Calculated properties

| formula | case | method | remark | shortest I-Si distance (adsorbate I, surface Si) [angstrom] |
|---|---|---|---|---|
| atomic I coadsorbed with a pre-existing PF$_{3}$ adlayer (1.7 nm⁻²) on Si-terminated NiSi$_{2}$(111) | lateral cell area: 1.15 nm² | rev-vdW-DF2 | an adsorbed state may be short-lived | 2.52 |